Simulation summary

Formula	System	Method	Remark	Initial-state In 1s core-level shift (CLS) from the mean In binding energy in the defect-free film [eV]	Change in the atom's initial-state In 1s binding energy on introducing the defect [eV]
amorphous 4:1:1 indium-gallium-zinc oxide	In atom (bonded to 5 O; to 6 O without the defect; 2.29 Å from the defect) at an O vacancy (charge +2; the missing O was bonded to 3 In and 2 Zn; nearest metals In at 2.3 Å, Zn at 2.5 Å, In at 2.5 Å, Zn at 2.5 Å and In at 2.6 Å)	r2SCAN	not checked against measurements; a learned potential made the glass; includes a lasting rearrangement of the glass; without the cell's charged background, about 0.2 eV higher per unit of positive charge; with the core hole its sign may differ	0.09	0.41